First-principles data

Calculations on H at the Σ5 (210)[001] symmetric tilt grain boundary in bcc Mo (most stable site, one solute atom per 0.89 nm²) with r2SCAN yield a solute-to-nearest-Mo distance for the H solute of 2.00 Å, a net atomic charge of the H solute (Bader) of -0.51 e and a hydrogen solute atomic volume from Voronoi analysis of 10.0 Å^3. Calculations on interstitial H at the coincidence interface of tetragonal MoSi2(110) with Ti-terminated TiN(111) (most stable site, one solute atom per 0.71 nm², matched at 4:9 surface cells, rotated by 0.1°, TiN strained by 0.9% and 0.6%) with r2SCAN (remark: an idealized interface, with no sites tried inside the TiN) yield a solute-to-nearest-Mo distance for the H solute of 1.81 Å, a solute-to-nearest-Ti distance for the H solute of 1.90 Å, a solute-to-nearest-N distance for the H solute of 2.50 Å, a net atomic charge of the H solute (Bader) of -0.61 e and a hydrogen solute atomic volume from Voronoi analysis of 8.9 Å^3.